DFT results

1. hydroxylated cubic bixbyite In2O3(111) with 3.4 bridging OH groups per nm², reaction O-Ga(NMe2)2* + H2O → O-Ga(NMe2)(OH)* + HNMe2 (co-reactant's ligand exchange; following O-H* + Ga(NMe2)3 → O-Ga(NMe2)2* + HNMe2; the grafted Ga is bonded to two O of the surface), 1.78 nm² cell: r2SCAN+rVV10 length of the new Ga-O bond in the product 1.84 Å